Calculated properties

MnCo4Ge6 [I-42m] by SevenNet-l3i5 (machine-learned potential) → shear modulus (Hill average) 44.25 GPa, Young's modulus (Hill average) 118.5 GPa, elastic constant C11 184.5 GPa, elastic constant C12 78.70 GPa, elastic constant C13 98.67 GPa, elastic constant C33 184.5 GPa
Fe2PdNi9 [#123] by MACE-MPA-0 (machine-learned potential) → shear modulus (Hill average) 94.70 GPa, Young's modulus (Hill average) 245.9 GPa, elastic constant C11 278.6 GPa, elastic constant C12 163.5 GPa, elastic constant C13 161.5 GPa, elastic constant C33 298.4 GPa
Sc3In3TiSe8 [#166] by DFT-r2SCAN → shear modulus (Hill average) 26.17 GPa, Young's modulus (Hill average) 63.72 GPa, elastic constant C11 86.17 GPa, elastic constant C12 21.40 GPa, elastic constant C13 17.97 GPa, elastic constant C33 57.83 GPa
BaZnInGa2 [#44] by PET-OMAD-S (machine-learned potential) → shear modulus (Hill average) 29.16 GPa, Young's modulus (Hill average) 72.53 GPa, Poisson's ratio (Hill average) 0.244, longitudinal speed of sound in a polycrystal 3.611 km/s, transverse speed of sound in a polycrystal 2.102 km/s, elastic Debye temperature 244.1 K